DFT results

Zr₂Ta₃Ge₄ in Pnma, #62 | r²SCAN | computed bandgap energy: 0.00 eV
ZrSi₂O₆ in C2/c, #15, cobalt in an interstitial position | r2SCAN, against HSE06's band edges | donor level below the CBM: 1.08 eV | acceptor level above the VBM: 5.71 eV | distance of the deepest charge transition level from the closer band edge: 3.14 eV
NaBa2ReO6 in Fm-3m | r2SCAN+rVV10 | E_f: -2.62 eV/atom
Zr₆O₂N in Pnnm, #58, (102) face | r²SCAN | γ_surf: 1.95 J/m²
Ag2PbGeSe4 in I222, (011) surface | r2SCAN+rVV10 | γ_surf: 0.36 J/m²
BaAu2Zn2 in I4/mmm, (103) surface | r2SCAN+rVV10 | γ_surf: 0.86 J/m²
Rh3B in Pnma, (001) surface | r²SCAN | vacuum work function: 5.14 eV
(SF₆)₇(AsF₆) in Im3̄m, #229 | HSE06 | computed bandgap energy: 0.00 eV